Computed values

HSE06 ΔSCF on r²SCAN+rVV10 geometries run on (2×1)-reconstructed Si(100) surface with one Si–NH₂ and one Si–H per dimer, all Si–NH₂ on the same side of the row, surface Si atom (bonded to N and Si, and to F and Cl of the adsorbate; 0.5 Å above the adsorbate-free surface's top heavy atom) beside reacted ClF3 (split into Cl (on Si) and 3 × F (on Si)), surface coverage 0.85 nm⁻² (remark: other products may be lower) finished: Si 2p3/2 BE (vs. E_vac of the adsorbate-free surface, one-point calibration to experiment) = 106.43 eV, silicon 2p3/2 core-electron binding energy shift (ΔCEBE) from the same level in the substrate = 3.08 eV
HSE06 ΔSCF on r²SCAN+rVV10 geometries run on dried non-crystalline SiO₂ with strained, surface-exposed Si and free OH at an areal density of 1.4 nm⁻², surface Si atom (bonded to 4 O, and to N of the adsorbate; 1.4 Å below the adsorbate-free surface's top heavy atom) beside intact adsorbed SiMe2(NMe2)2, surface coverage 0.69 nm⁻² (remark: its lab check passed, but had no case like this; one small patch, and a learned potential made the glass; the surface is metastable, as it has a lower form) finished: Si 2p3/2 BE (vs. E_vac of the adsorbate-free surface, one-point calibration to experiment) = 109.18 eV, silicon 2p3/2 core-electron binding energy shift (ΔCEBE) from the same level in the substrate = 0.33 eV